r²SCAN+rVV10 predicts that Cr₃Mn₄ (I4/mmm) has a DOS within ~0.2 eV of EF of 1.093 states/eV per atom.